Calculated properties

compound	symmetry	case	method	remark	result
Al_1 on Pt(100)	-	-	GGA-PBEsol	the same calculation in r2SCAN+rVV10 missed its lab check on barriers	surface migration energy by the hopping mechanism, easiest direction 1.343 eV; activation barrier for atomic exchange between the adatom and the surface layer 0.637 eV
molybdenite (MoS2)	P63/mmc, no. 194	complex of nitrogen replacing sulfur and chlorine replacing sulfur, 2H polytype, at the measured lattice, charge -1, Cs symmetry, local vibrational mode: the 2nd highest of 4	GGA-PBEsol	-	harmonic frequency ω 579 cm-1
the aqueous equilibrium [Zr(C3H2O4)2(H2O)4] ⇌ [Zr(C3H2O4)2(OH)(H2O)2]⁻ + H2O + H⁺	-	ligand, in any protonation state: malonate	ωB97M-V/SMD//B3LYP-D4 with 12 explicit outer waters	this method missed its lab check; the method's mean absolute error on like measurements is 1.6 log units	pKa (25 °C) 2.5; standard reaction Gibbs energy at 25 °C 14.4 kJ/mol
adlayer of RuCp on Al/Ru-terminated RuAl(110)	-	1.01 nm² cell	rev-vdW-DF2	a forced packing, past saturation	work function Φ at 4.9 nm⁻² 4.15 eV; average QTAIM (Bader) charge per adsorbate at 4.9 nm⁻² -0.49 e
antipolar orthorhombic (Pbca) ZrO2 with Lu on 6.25% of the cation sites and compensating vacancies on 1.56% of the O sites	-	clamped to the polar phase's (111) plane at -2% biaxial strain, in its own lowest orientation, one quasi-random Zr30Lu2O63 cell	LDA	not checked against measurements	energy above the polar Pca2_1 film -11.0 meV per formula unit
amorphous oxide of In and Ga in the atomic ratio 1:5	-	O atom (neighbours Ga at 1.83 Å (which has 4 O), Ga at 1.92 Å (5 O), Ga at 2.05 Å (5 O)), defect-free, quenched sample 1, 1 eV broadening, energy scale calibrated to ZnO's measured peak	r2SCAN with half a core hole	such values missed their lab check; a learned potential made the glass	O K-edge absorption threshold (taken at a cross-section of 0.25 Mb) 532.38 eV; O K-edge XAS centroid (528–548 eV) 539.19 eV; photon energy of the 1st of 3 absorption maxima at the oxygen K edge 534.6 eV; O K-edge absorption peak energy (2nd of 3 peaks) 541.6 eV; energy of the 3rd of 3 absorption maxima at the oxygen K edge 544.3 eV
(100)-oriented Si0.5Ge0.5 with a bare surface (tilted dimers, p(2×2) superstructure)	-	surface Ge atom (bonded to 3 Si, and to C of the adsorbate; 0.5 Å below the adsorbate-free surface's top heavy atom) beside intact adsorbed RuCp2, coverage 0.82 per nm²	HSE06 ΔSCF on r2SCAN+rVV10 geometries	its lab check passed, but had no case like this; one random arrangement of the alloy; partly dissociated, with a bond stretched by over 18%; a 3p hole stands in for the 3d one	binding energy E_b of the germanium 3d5/2 level with respect to the vacuum level of the surface without adsorbates (calibrated to one measured line) 33.94 eV; Ge 3d5/2 binding energy shift relative to the substrate peak 0.00 eV
the gas-phase dissociative electron attachment e⁻ + PdCpH → PdCp⁻ (rearranged) + H	-	-	PBE0-D3(BJ)//ωB97X-D3(BJ)	not checked against measurements	thermodynamic threshold (T = 0 K) 1.09 eV
amorphous SiO2 carrying 2.1 O-bound trimethylsilyl groups and 2.1 OH on each square nanometer	-	etch step (*O)3Si(OSi(CH3)3) + HF(g) + H2O(g) → (*O)3SiF + H2O(g) + Si(CH3)3(OH)(g) (HF replacing OSi(CH3)3, with H2O as the proton's relay), at the Si that starts bonded to O at 1.59, O at 1.61, O at 1.65 and O at 1.65 Å, whose 1.59 Å bond breaks, 1.45 nm² cell	r2SCAN+rVV10	one patch of a glass that a learned potential made; one site of one small amorphous model	highest occupied orbital energy of the initial slab on the absolute vacuum scale -7.00 eV; E_LUMO (slab, before reaction, vs. vacuum) -1.40 eV
P-4m2 phase of Si3Ge with titanium substituted for 2.08% of its silicon atoms (7.5×10²⁰ dopants per cm³)	-	ordered alloy, periodic array of neutral dopants, site beside 2 Si and 2 Ge, at the undoped r2SCAN lattice, no spin-orbit coupling	r²SCAN	not checked against measurements	E_c(0.33 of Γ→Z) − E_CBM in the undoped host 0.189 eV
gaseous BMe2(OEt)	-	name: ethoxydimethylborane	binary-encounter-Bethe (BEB) theory on G0W0 levels//ωB97X-D3(BJ)	not checked against measurements	rate coefficient for ionization by electron impact (Maxwell–Boltzmann distribution, k_BT_e = 2 eV) 2.1e-16 m³/s; rate coefficient for ionization by electron impact (Maxwell–Boltzmann distribution, k_BT_e = 3 eV) 2.2e-15 m³/s; rate coefficient for ionization by electron impact (Maxwell–Boltzmann distribution, k_BT_e = 5 eV) 1.7e-14 m³/s; rate coefficient for ionization by electron impact (Maxwell–Boltzmann distribution, k_BT_e = 10 eV) 1e-13 m³/s
Mo(CH2CHCHCH2)3* → Mo(CH2CHCHCH2)2(CH2CHCHCH)* + H* on Mo(110) precovered with 1.7 CH2CHCHCH2/nm²	-	1.75 nm² cell	r2SCAN+rVV10//rev-vdW-DF2	the same calculation in rev-vdW-DF2 missed its lab check on clean surfaces' barriers; any barrier to entering the layer is left out	E_TS relative to the gas-phase reactant -4.22 eV